Crystal, Space group, Method, Result
orthorhombic Rb₂LiPS₄, "Fddd, orthorhombic", r2SCAN+rVV10, closest P–S contact distance 2.05 Å; closest Li–S contact distance 2.36 Å; closest Rb–S contact distance 3.34 Å
tetragonal Zn₂InGa₂, "P4/mbm, tetragonal", r2SCAN, spectral reflectance R(λ) at 450 nm 93 %; spectral reflectance R(λ) at 550 nm 93 %; spectral reflectance R(λ) at 633 nm 93 %; spectral reflectance R(λ) at 650 nm 93 %
CaYZn, I4mm, r2SCAN, avg. Bader charge (Ca) 1.21 e; avg. Bader charge (Y) 0.65 e; avg. Bader charge (Zn) -1.86 e
monoclinic C₈H₁₄N₄O₄S₂Zn, "C2/c, monoclinic", r2SCAN+rVV10, bulk modulus 16 GPa
orthorhombic ZrSeS, "Pmn2₁, orthorhombic", r2SCAN+rVV10 shifted to the HSE06 gap, "long-wavelength index of refraction 3.03; clamped-ion dielectric permittivity ε(∞) 9.21; index of refraction at 589 nm 4.05; optical birefringence (λ → ∞) 0.535; 589 nm birefringence 1.246; E_onset (direct absorption, α = 1/μm) 1.43 eV"
hexagonal Ni₂TiGa, "P6₃/mmc, hexagonal", r2SCAN, CIELAB lightness L* 76; a* 1; CIELAB b* 2; CIELAB chroma 3
orthorhombic Mg₂Au₃Al, "Cmmm, orthorhombic", r2SCAN, density of states at the Fermi level with spin-orbit coupling 0.26 per eV per atom
rhombohedral Pd₈AuSn₆, "R3̄, rhombohedral", r2SCAN, Vzz(Sn) -4.53 ×10²¹ V/m²; EFG asymmetry (Sn) 0.32
tetragonal Fe₉ZnGe₂, "I4/mmm, tetragonal", r2SCAN, interband part of Im ε(ω) at a photon energy of 0.5 eV 71; interband part of Im ε(ω) at a photon energy of 0.75 eV 36; interband part of Im ε(ω) at a photon energy of 1 eV 25; interband part of Im ε(ω) at a photon energy of 1.25 eV 20; interband part of Im ε(ω) at a photon energy of 1.5 eV 21; interband part of Im ε(ω) at a photon energy of 2 eV 18
monoclinic C₁₁H₁₃NO₃, "P2₁, monoclinic", HSE06, calculated bandgap 3.90 eV
monoclinic Sr₃Zn₂Ga₄, "C2/m, monoclinic", r2SCAN, elastic stiffness C46 -4.0 GPa
cubic BaNiSb, "P2₁3, cubic", r2SCAN+rVV10, real dielectric function ε1(633 nm) -0.06; imaginary part of the dielectric constant at a wavelength of 633 nm 12
C5H4LiNO3S, P-1, r2SCAN+rVV10 shifted to the HSE06 gap, long-wavelength index of refraction 1.71; clamped-ion dielectric permittivity ε(∞) 2.92; index of refraction at 589 nm 1.74; optical birefringence (λ → ∞) 0.269; 589 nm birefringence 0.298; Abbe number Vd 30
monoclinic VRu₃Ir, "P2₁/m, monoclinic", r2SCAN, mean atomic volume 13.6 A^3/atom
monoclinic Ba₂LaRhO₆, "C2/m, monoclinic", r2SCAN, electronic DOS at the Fermi energy 0.39 per eV per atom
HfTi2Rh, Immm, r2SCAN, Ti-projected spin moment magnitude from a calculation with spin-orbit coupling 0.47 Bohr magnetons